ωB97X-D3(BJ) gives the gas-phase protolysis Ti(OH)3I + H2O → Ti(OH)4 + HI an activation entropy at 298 K and 1 bar (from separated reactants, singlet path) of -151.4 J/(mol K) and a zero-point contribution to the activation enthalpy (from separated reactants, singlet path) of -6.4 kJ/mol.

transition-state theory with Eckart tunneling on PBE0-D3(BJ)//ωB97X-D3(BJ) predicts that the gas-phase formation of MoO$_2$ClI and BCl$_2$I from MoO$_2$I$_2$ and BCl$_3$ via ligand exchange (remark: not checked against measurements; a lower saddle may exist) has a log10 of the rate constant in cm³ molecule⁻¹ s⁻¹ (100 °C, high-pressure limit) of -23.3, a log10 of the rate constant in cm³ molecule⁻¹ s⁻¹ (200 °C, high-pressure limit) of -21.5, a log10 of the rate constant in cm³ molecule⁻¹ s⁻¹ (300 °C, high-pressure limit) of -20.3 and a log10 of the rate constant in cm³ molecule⁻¹ s⁻¹ (400 °C, high-pressure limit) of -19.4.

B2GP-PLYP-D3(BJ)//ωB97X-D3(BJ) predicts that the gas-phase ion-pair formation e⁻ + CoCp(CO)(SMe2) → Co(CO)(SMe2)⁺ + Cp⁻ + e⁻ (remark: not checked against measurements; a ground state's spin is unsure) has a thermochemical threshold energy at 0 K of 8.01 eV.

LAK on r²SCAN geometries predicts that a Ga atom (bonded to 4 O; to 5 O without the defect; 2.35 Å from the defect) at interstitial H (charge -1; as a hydroxyl; nearest metals Ga at 2.4 Å, Ga at 2.4 Å, Ga at 2.5 Å, Ga at 2.7 Å and In at 2.9 Å) in amorphous In-Ga oxide (In:Ga = 1:2) (remark: such values missed their lab check; a learned potential made the glass; metals trap two of the electrons, and in HSE06 such forms are almost never as stable as charge +1; includes a lasting rearrangement of the glass) has a quadrupole coupling C_Q of ⁷¹Ga of -22.6 MHz.

GGA-PBEsol gives platinum at the coincidence interface joining the (111) face of copper to the tantalum-terminated (0001) face of trigonal Ta$_2$N (one impurity atom per 0.72 nm², near-coincidence match of 13:9 surface cells, in-plane rotation 13.9°, misfit accommodated by straining Ta$_2$N -1.2% and -1.2%) (remark: not checked against measurements; an idealized interface, with no sites tried inside the Ta2N) a segregation energy from a substitutional site in bulk Cu (negative if bound) (most stable site) of -0.35 eV.

r²SCAN predicts that an extra Ar atom in amorphous Ta36Si14N50 (in one cell, at the highest saddle of the easiest endless path, with nearby atoms N 2.44, N 2.45, Ta 2.48, Ta 2.55, Si 2.59, N 2.63, Si 2.67, N 2.74, N 2.76, Ta 2.95, Ta 3.01 Å away) (remark: a learned potential made the glass; no mode is imaginary here, as the unstable one also moves the host) has a vibrational frequency of Ar in the fixed host (lowest of three modes) of 183 cm⁻¹, a vibrational frequency of Ar in the fixed host (middle of three modes) of 273 cm⁻¹ and a vibrational frequency of Ar in the fixed host (highest of three modes) of 341 cm⁻¹.

ωB97M(2) with measured sublimation enthalpies and rev-vdW-DF2's formation energy of the solid predicts that the reaction 3/2 ScCp2Cl(g) + SiH4(g) → ScSi(s) + 1/2 ScCl3(g) + 3 CpH(g) + 1/2 H2(g) (remark: the same calculation in ωB97M-V missed its lab check) has a reaction enthalpy at 298 K of 2.78 eV.

HSE06 predicts that the yttrium-tungsten pair ($\mathrm{Y_{Hf}}$–$\mathrm{W_{Hf}}$) in ZrHfO$_4$ (#7) (polar orthorhombic phase, Hf and Zr in alternate (001) planes, charge -1, spin 1, about C1 symmetry, nucleus: Hf with 7 O at 2.05 to 2.25 Å, 3.53 Å from the atom with the most spin) (remark: hardly checked against measurements for such a metal; the isotropic part lacks core polarization) has a principal ¹⁷⁷Hf hyperfine value (smallest in size) of 4.01 MHz, a principal ¹⁷⁷Hf hyperfine value (middle in size) of 4.23 MHz and a principal ¹⁷⁷Hf hyperfine value (largest in size) of 4.97 MHz.

r²SCAN gives a Zn atom (bonded to 5 O at 1.91 to 2.50 Å) in amorphous 1:4:1 indium-gallium-zinc oxide (melt-quench model no. 7, without defects) (remark: such values missed their lab check; a learned potential made the glass) a quadrupole coupling C_Q of ⁶⁷Zn of -29.1 MHz and a field-gradient asymmetry η of 0.83.

HSE06-D3(BJ)//r²SCAN+rVV10 gives the etch step (*Ge)(*Si)(*SiF)GeF + HF(g) → (*Ge)(*SiF)GeF2 + *SiH (HF breaking the Ge-Si back bond) on F/Si$_{0.5}$Ge$_{0.5}$(100)-(2×1) at a coverage of one F on each dimer atom (reactive Ge (initial bond lengths to F, Si, Si, Ge of 1.75, 2.40, 2.47, 2.44 Å), scission of the 2.40 Å bond, 1.22 nm² supercell) (remark: its k-points omit Γ, so the gap may be too wide; one random arrangement of the alloy) a theoretical gap of the thin slab with its surface states (before the step) of 1.82 eV, a highest occupied level of the slab (before the step, relative to vacuum) of -7.38 eV, a lowest unoccupied level of the slab (before the step, relative to vacuum) of -5.55 eV, a theoretical gap of the thin slab with its surface states (at the transition state) of 1.72 eV and a theoretical gap of the thin slab with its surface states (with the products adsorbed) of 1.94 eV.

r²SCAN+rVV10 gives the methanol/Ag(111) adsorption system with a clean substrate surface (coverage 0.87 × 10¹⁴ cm⁻², molecular state) (remark: this method missed its lab check) an adsorption energy (negative if bound) of -0.46 eV.

GGA-PBEsol gives the band of the Si-N stretch of NH2 bonded to Si (mixed with the motion of the slab's own bonds; one mode per cell) at the reacting site before the step N-H* + SiCl4 → N-SiCl3* + HCl on β-Si3N4(0001) with 6.0 NH2 and 6.0 NH per nm² (1.5 nm² cell) (remark: not checked against measurements) an infrared intensity (per cell, field normal to the surface) of 13 km/mol.

r²SCAN+rVV10 on r²SCAN geometries predicts that the recoil ejection of OH from the surface of chlorinated α-Al2O3(0001), with 5.1 terminal Cl and 5.1 bridging OH per nm² (kick along the outward normal to the group OH as a whole, which has 3 O-Al bonds to the surface and whose O lies 2.63 Å below the highest atom, 1.37 nm² cell at 0 K) (remark: not checked against measurements) has a frozen-atom removal energy (to take neutral OH far away with every atom frozen) of 7.14 eV.

optB88-vdW//rev-vdW-DF2 gives the reaction Rh(MeCp)(chd)* + O* → Rh(MeCp)* + cyclo[CH(O)CHCH2CH2CHCH]* on Rh(211) precovered with 7.9 O per nm² (1.78 nm² cell, chd: 1,3-cyclohexadiene) (remark: the same calculation in rev-vdW-DF2 missed its lab check on clean surfaces' barriers; the layer rearranges into a higher form than its reference, and a lower one may exist; the barrier may be too low, as DFT didn't follow the whole path; an earlier saddle may be higher; it binds differently on the clean surface; the clean surface's cell may differ in width) an energy of the transition state less that on the clean surface, both relative to the gas of 2.25 eV.

harmonic transition-state theory on r²SCAN+rVV10//rev-vdW-DF2 gives the surface reaction Ti(CH3)Cl3* + AlCl3* ⟶ Ti(CH3)Cl2* + AlCl4* on the Al-terminated Al3Ti(110) slab (remark: the same calculation in rev-vdW-DF2 missed its lab check on barriers; further bonds break past the saddle) a log10 of the forward rate constant in s⁻¹ (200 °C, per site at unit coverages) of 3.1, a log10 of the forward rate constant in s⁻¹ (300 °C, per site at unit coverages) of 4.8 and a log10 of the forward rate constant in s⁻¹ (400 °C, per site at unit coverages) of 6.0.

r²SCAN+rVV10 on rescaled rev-vdW-DF2 geometries gives substitutional As at the Ti site 5.1 Å below the Si/Ti-terminated Ti$_5$Si$_3$(0001) surface (As displaced from the lattice site after relaxation) (remark: the same calculation in rev-vdW-DF2 missed its lab check on pure metals; the slab may have a lower magnetic state) a substitution energy (As taken from gaseous AsH3 minus 3/2 H2, Ti returned to solid Ti) of 1.29 eV.